Simulation summary

Al₂Ga₂BP₅ (space group #160), (101̄0)-plane biaxial strain: +0.5%; DFT-r2SCAN; lowest optical phonon at the zone centre (negative if imaginary): 69.80 cm⁻¹